trigonal Ge₃Si₃C₂ (P3m1, no. 156) was studied in LDA, where its energy of formation equals 0.46 eV per atom.
tetragonal LaYGa₂O₆ (P4/mmm, no. 123) was studied in r2SCAN, where its energy of formation equals -2.84 eV per atom.
Within PBE+D4, tetragonal Mg₄As₂S (P4/mmm, no. 123) (remark: doubtful: it includes the strain energy of another functional's geometry) is found to have an energy of formation of -0.59 eV per atom.
ThAu2Al2 (P4/nmm) was studied in PET-OMat-S (machine-learned potential), where its energy of formation equals -0.73 eV per atom.
monoclinic Pt₂SSe₃ (Pm, no. 6) (Pm ordered phase, 33% dissimilar pairs) was studied in LAK (remark: doubtful: it includes the strain energy of another functional's geometry), where its energy of formation equals -0.42 eV per atom.
Within PBEsol, rhombohedral KNbSe₃ (R3m, no. 160) is found to have an energy of formation of -0.77 eV per atom.
Within PW91, cubic Fe₂Ni (Fd3̄m, no. 227) is found to have an energy of formation of 0.18 eV per atom.
Within MACE-MPA-0 (machine-learned potential), In2AlAs3 (P3m1) is found to have an energy of formation of -0.29 eV per atom.